Calculated properties

r2SCAN predicts that In4GeS3 (space group I4/mmm) has an enthalpy of formation of -0.45 eV/atom.
LDA predicts that a (10-10)-oriented surface of Ti3N (space group R-3c) (slab thickness = 5.9 Å) has a WF of 3.21 eV.